crystal	symmetry	case	method	remark	result
reaction Al(CH3)3* → Al(CH3)2* + CH3* on Rh(111) precovered with 1.3 hfac per nm²	-	1.57 nm² cell, hfac: hexafluoroacetylacetonate	optB88-vdW//rev-vdW-DF2	the same calculation in rev-vdW-DF2 missed its lab check on clean surfaces' barriers; the clean surface's cell may differ in width	transition-state destabilization relative to the clean surface, both energies referenced to the gas (positive = less stable) -0.15 eV
amorphous La2Si2O7 with one added Zn atom	-	+2 charge state, Fermi level at the middle of the gap, averaged over supercells using the most stable site in each	r2SCAN	not checked against measurements; a learned potential made the glass	solution energy relative to bulk Zn -0.66 eV; solution energy relative to a free Zn atom -2.14 eV
hydroxylated hexagonal La2O3(0001), with 10.0 OH per nm²	-	band of the O-H stretch of OH bonded to three La (the higher in wavenumber of 2 such; one mode per cell) at the reacting site before the step O-H* + O-HfCl3* → (O)2HfCl2* + HCl (earlier: HfCl4 binds at O-H and loses Cl as HCl), 1.2 nm² cell	PBEsol	one of several forms of this termination	average length of the stretching bonds 0.972 angstrom
amorphous In-Ga-Zn-O (In:Ga:Zn = 1:4:1)	-	O atom (of a hydroxyl; neighbours Ga at 1.93 Å (which has 4 O), In at 2.21 Å (5 O); H at 0.974 Å; 0.97 Å from the defect) at interstitial H (charge +1; as a hydroxyl; nearest metals Ga at 2.4 Å, Ga at 2.6 Å, In at 2.6 Å, Zn at 2.8 Å and In at 3.3 Å)	LAK on r2SCAN geometries	such values missed their lab check; a learned potential made the glass; includes a lasting rearrangement of the glass	¹⁷O quadrupolar coupling constant C_Q 7.33 MHz; electric-field-gradient (EFG) asymmetry η 0.71
H_i near the SiO2/Si(001) interface in model 2	-	1.4 Å from interface 1 into the Si, q = +1: bonded to 2 Si, q = -1: bonded to 1 Si	HSE06	one site in one model; shallow levels aren't counted; includes a wider rearrangement of the stack	thermodynamically stable charge state with the Fermi level at the Si valence band maximum 1 e; stable charge state at the Si CBM -1 e
amorphous phase of Hf2Si2O5N2	-	reaction Si-N + H2 → Si-H + H-N of one molecule with one Si-N bond, at one 1.74 Å bond picked as typical, with the attacked Si bonded to 1 O and 3 N, and the leaving N to 2 Si and 1 Hf at angles of 91° and 138° to the bond, at the transition state	r2SCAN+rVV10	a learned potential made the glass; other bonds change too; the attacked bond doesn't fully break	imaginary-mode wavenumber with the rest of the host held rigid 1056 cm⁻¹; distance of the departing nitrogen atom from the attacked silicon atom 2.05 angstrom; distance between the attacked Si and the attacking H of the molecule 1.67 angstrom; distance between the molecule's attacking and transferred hydrogen atoms 0.98 angstrom; distance between the leaving-group nitrogen and the transferring hydrogen 1.38 angstrom
Ge on Ga's site with added H near the interface of Al2O3 on cation-terminated In0.5Ga0.5As(001)	-	depth 3.6 Å in In0.5Ga0.5As from interface 1, upper cation-terminated In0.5Ga0.5As(001)/Al2O3 interface	HSE06	one site in one model; not checked against measurements	energy gain on capture of a free H atom (positive if bound) without change of the charge state +1 0.88 eV; energy gain on capture of a free H atom (positive if bound) without change of the charge state 0 1.91 eV
hydroxylated monoclinic HfO2(-111), with 2.3 terminal OH and 2.3 bridging OH per nm²	-	C atom (in C5CrO5; bonded to O and Cr; C-O 1.14 Å, C-Cr 1.93 Å; one of 4 alike) of the adsorbed product of the step Cr(CO)6 → Cr(CO)5* + CO, coverage 0.76 per nm²	PBEsol ΔSCF on r2SCAN+rVV10 geometries	not checked against measurements; the product may have lower forms; less sure, as electrons probably drifted into a level that the hole pulls down	ΔBE(C 1s) vs. C bonded to O and Cr in Cr(CO)6(g) -1.24 eV
bare wurtzite ZnO(10-10) surface	-	I atom (bonded to 2 Zn of the surface) of reacted SiH2I2 (split into H2ISi (on O and Zn) and I (on Zn)), 0.75 nm⁻² coverage	r2SCAN+rVV10	other products may be lower	shortest I–Zn bond length to the surface 2.59 angstrom; longest I–Zn(surf) bond length 2.82 angstrom; z coordinate relative to the highest non-hydrogen atom of the slab without adsorbate 2.2 angstrom
bare Pt(111) surface	-	reaction OH* → O* + H* (ligand's decomposition on a metal; following H2O → OH* + H), slab model with a 1.07 nm² lateral cell	r2SCAN+rVV10	its electronic state is in doubt	E_ZPE(TS) − E_ZPE(initial state) -0.16 eV; change in zero-point energy on reaction -0.11 eV
RhAl	Pm-3m	Cr migration by the vacancy mechanism, on Rh's site, paired with a vacancy of Rh	RPBE on r2SCAN geometries	not checked against measurements; an upper bound; activation energies built on it missed their lab check	3D migration barrier 3.24 eV; energy of the highest solute–vacancy exchange transition state above the lowest-energy solute–vacancy pair 2.81 eV
alpha-quartz germanium(IV) oxide	-	defect pair of Si at the Ge position and Hf at the Ge position, charge 0, C1 symmetry, local vibrational mode: the 5th highest of 9, in a phonon gap	r2SCAN	-	fraction of the mode's kinetic energy on a nearby Ge atom (2nd largest contribution among 3 such atoms) 0.03; normalised kinetic energy distribution (KED) weight of the Ge atom contributing 3rd most to the mode out of 3 nearby 0.03; polar angle θ of the displacement relative to c (defect Si) 86 deg
hafnon (hafnium(IV) silicate)	-	defect pair of B at the Si position and Al at the Si position, charge -1, spin 1/2, about Cs symmetry, nucleus: Al with 4 O at 1.72 to 1.73 Å, part of the defect, 3.2 Å from the atom with the most spin	DD-PBE0 on HSE06 geometries	the isotropic part lacks core polarization	²⁷Al isotropic hyperfine coupling constant -1.25 MHz; ²⁷Al anisotropic hyperfine constant b (A∥ = a + 2b) 0.49 MHz
Ru(10-10) with 9.8 O per nm² on its terrace	-	etch step *RuO + *O → RuO2(g) (the Ru is an adatom, and takes O from the terrace), 0.92 nm² cell	RPBE//r2SCAN+rVV10	not checked against measurements; a structure isn't fully relaxed; another form of the site takes a further ligand with no barrier; its electronic state is in doubt; r2SCAN+rVV10's magnetism here may be an artefact; the open-shell product is less sure	reaction energy to the separated products 0.87 eV
a-SiO2 at a surface coverage of 4.1 OH/nm²	-	reaction O-H* + O-Ta(NtBu)(NMe2)2* → (O)2Ta(NtBu)(NMe2)* + HNMe2 (later ligand exchange; following O-H* + Ta(NtBu)(NMe2)3 → O-Ta(NtBu)(NMe2)2* + HNMe2; the grafted Ta is bonded to one O of the surface), simulation box cross-sectional area: 1.45 nm2	HSE06-D3(BJ)//r2SCAN+rVV10	may be largely strain; one patch of a glass that a learned potential made	calculated final-state band gap E_g of the thin slab (with surface states, without any gas-phase product) 5.23 eV; highest occupied level of the slab relative to the vacuum level after the reaction and removal of any gaseous product -6.61 eV; E_LUMO − E_vac of the slab after reaction, with any gaseous byproduct removed -1.38 eV
protolytic elimination of HCl from WO(NH2)2Cl2 + NH3 to form WO(NH2)3Cl in the gas phase	-	-	r2SCAN-D4//ωB97X-D3(BJ)	the same calculation in ωB97M-V missed its lab check on activation energies; the saddle lies below the separated products	enthalpy of the singlet transition state relative to the separated reactants at 298 K 22.3 kJ mol⁻¹
Ru2Al3	I4/mmm	Si at the Al position, lowest-energy inequivalent site	optB86b-vdW on r2SCAN geometries	not checked against measurements	heat of solution of silicon (references: bulk Si and bulk Al) -0.20 eV
Al2=O• dangling bond near the a-Al2O3/1L WSe2 interface	-	1.3 Å into the amorphous Al2O3 from interface 1, total charge 0, reaction: O-H + H′2 → O-H′ + HH′	HISS	one path at one site in one model; not checked against measurements	E(initial) w.r.t. isolated passivated site (q = 0) + gas-phase H2 0.48 eV; E_TS − [E(neutral passivated site) + E(H2, gas)] 1.45 eV; E_FS relative to isolated neutral passivated site + H2(g) 0.49 eV
clean (110) surface of GaP	-	etch step *PH + HCl(g) → Cl (on 1 Ga) + *PH-H (HCl splitting its H-Cl bond; once the site has reacted with 1 HCl), periodic surface cell, 1.25 nm² in area	HSE06-D3(BJ)//r2SCAN+rVV10	not checked against measurements	activation barrier relative to the adsorbed state 0.99 eV; E_TS relative to the separated reactants 0.15 eV; reverse activation energy 0.69 eV
initially bare W(110), after adsorbing 4.7 I per nm²	-	0.85 nm² cell	r2SCAN+rVV10	-	mean Bader charge before modification of surface W bonded to 1 I of the added atoms -0.07 e; mean QTAIM (Bader) atomic charge of surface W in the modified surface, 1 added I attached 0.09 e; pre-modification average W–W back-bond distance (bonds that remain unbroken) at surface W sites that bind 1 added I 2.717 angstrom; mean d(W–W) of intact back bonds, post-modification, surface W with 1 added I 2.723 angstrom
a shorted capacitor of wurtzite Al0.67Sc0.33N (0001) between Ti-ended TiN(111) electrodes	-	8 cation planes thick, ordered alloy with zigzag chains of the rarer cation, rock-salt TiN strained to fit the film, abrupt single-domain model, with 1 N removed and 1 O added for each outermost cation at its top interface	PBEsol with a finer k-mesh on r2SCAN+rVV10 geometries	not checked against measurements; the electrode is strained by up to 5.6%	energy per unit area for upward polarization relative to downward -1.11 J/m^2
CH2CCH(ads) → CH2C(ads) + CH(ads) on Mo/Si-terminated t-MoSi2(110)	-	-	rev-vdW-DF2	this method missed its lab check	energy barrier for the surface reaction from the adsorbed initial state 1.42 eV
dissociation of adsorbed CoH(PF3)3 into adsorbed Co(PF3)3 and H on the Co/Si-terminated CoSi2(110) surface	-	-	r2SCAN+rVV10//rev-vdW-DF2	the same calculation in rev-vdW-DF2 missed its lab check	energy barrier for the surface reaction from the adsorbed initial state 0.29 eV
clean (111) surface of Cu2O	-	surface Cu atom (bonded to O, and to O of the adsorbate; 0.6 Å below the adsorbate-free surface's top heavy atom) beside intact adsorbed acetylacetone (enol), 0.81 nm⁻² coverage	PBEsol ΔSCF on r2SCAN+rVV10 geometries	its lab check passed, but had no case like this; another termination may be more stable; the surface is metastable, as it has a lower form; includes a rearrangement of the slab; its calibration, in a metal, may not carry over; less sure for a transition metal in a compound	binding energy E_b of the copper 2p3/2 level with respect to the vacuum level of the surface without adsorbates (calibrated to one measured line) 937.67 eV
Pt2Si (diplatinum silicide)	I4/mmm	free-standing 0.45 nm diameter [100] nanowire, longitudinal transport at 300 K, one 4-atom Pt2Si2 unit per period	RPBE on rescaled r2SCAN geometries	not checked against measurements; gapped, so only thermal carriers conduct and the value is very unsure	ballistic conductance G_b 0.151 G₀; Sharvin conductance per unit cross section G_Sh/A 0.0727 ×10¹⁵ S/m²; ballistic G/A as a fraction of the bulk value 0.149; (σ/τ)/(σ/τ)_bulk at equal constant τ 0.0487
wz-GaN:Ca,Sn with 4.17% Ca and 4.17% Sn as percentages of all cation sites	-	fully relaxed, one Ga44Ca2Sn2N48 SQS, uniform switching through the layered hexagonal (P6_3/mmc) structure	HSE06 on r2SCAN+rVV10 geometries	-	calculated band gap E_g (at the transition state) 2.44 eV
GaMe3 adsorbed on bare diamond(100), with symmetric dimers (2×1)	-	molecular adsorption, coverage 0.99 nm⁻²	r2SCAN+rVV10	this method missed its lab check; partly dissociated, with a bond stretched by over 18%; at best metastable, as a reacted form is lower in r2SCAN+rVV10	adsorption energy (negative if bound) -3.16 eV
a Si dangling bond (backed by three O) near the interface of SiO2 on Si0.75Ge0.25(110) strained to Si	-	4.3 Å into the amorphous SiO2 from interface 2, total charge 0, reaction: Si-H + H2O → Si-OH + H2	r2SCAN + harmonic transition-state theory	one path at one site in one model; may include a change elsewhere in the stack; only H's modes are counted; no tunnelling; not checked against measurements	KIE (k_H/k_D) of the forward reaction at 125 °C 4.7; KIE (k_H/k_D) of the forward reaction at 400 °C 2.7; KIE (k_H/k_D) of the reverse reaction at 125 °C 1.7; KIE (k_H/k_D) of the reverse reaction at 400 °C 1.8
substrate-free HfO2 film 6 cation layers thick, cut parallel to the (001) plane of the antipolar Pbca crystal	-	planes indexed in a 10.0 × 5.2 × 5.0 Å lattice, bare surfaces, 2 aluminum replacing hafnium and 1 oxygen vacancy per 52 Å² cell, dopants in the middle of the film	one-shot HSE06 on r2SCAN+rVV10 orbitals and geometries	not checked against measurements; the doped film is only metastable	solution energy relative to corundum and monoclinic HfO2 1.358 eV per Al
WN	Pm-3m	interstitial O, most stable site, O takes a site of N and pushes that atom out, O next to 4 W, host N displaced off the lattice sites, O taken from H2O with release of H2	RPBE on rescaled r2SCAN geometries	not checked against measurements; the lowest interstitial has a host atom off its site, which may take a high barrier to reach; in the undisturbed crystal it would dissolve less, bind to vacancies much more strongly and perhaps move faster	heat of solution without zero-point correction 1.07 eV; solution energy including r2SCAN zero-point energy 0.87 eV
single Cr atom adsorbed at the B step edge (triangular microfacet) of Hf(0001)	-	-	transition-state theory on PBEsol	the same calculation in r2SCAN+rVV10 missed its lab check on barriers; the prefactor is assumed, and may be tenfold off	single-path rate of adatom descent at the step via atomic exchange at 25 °C 21000 s⁻¹; single-path rate of adatom descent at the step via atomic exchange at 100 °C 820000 s⁻¹; single-path rate of adatom descent at the step via atomic exchange at 250 °C 5.4e+07 s⁻¹; single-path rate of adatom descent at the step via atomic exchange at 400 °C 5.5e+08 s⁻¹
first-formed intermediate of the aqueous etch step in which H2O, with the help of NH3, breaks the Si-N bond of Si(NH2)2F-N(SiH3)2 (a cluster representing silicon nitride)	-	3 further explicit waters, etchant at 1 mol/L, associative path; at this point: adduct	B3LYP-D4/C-PCM	-	distance between the central Si and the leaving N 1.763 angstrom; new-bond length d(Si–O) 1.921 angstrom; angle subtended at the central atom by the added group and the leaving group 89 deg